Crystal	Symmetry	Theory	Bulk modulus K [GPa]
ordered Al0.5In0.5GaO3	R3	SevenNet-l3i5 (machine-learned potential)	188